[r2SCAN ΔSCF on r2SCAN+rVV10 geometries] bare, unpassivated (100) TiN, W atom (in Cl4W; bonded to 4 Cl, and to N and Ti of the surface) of reacted WCl6 (split into Cl4W (on N and Ti) and 2 × Cl (on Ti)), coverage 0.86 per nm² (remark: not checked against measurements; other products may be lower; less sure for a transition metal in a compound): work-function-corrected W 4f7/2 binding energy shift vs. W with 6 bonded Cl neighbours in WCl6 vapour (Φ of the adsorbate-free surface added) = -8.61 eV, W 4f7/2 binding-energy shift excluding final-state relaxation, with the pre-adsorption surface work function added (reference: W bonded to 6 Cl in gas-phase WCl6) = -5.57 eV, final-state (FS) term of the W 4f7/2 CLS (ref. W bound to 6 Cl in WCl6 gas, adsorbate-free surface WF added) = -3.04 eV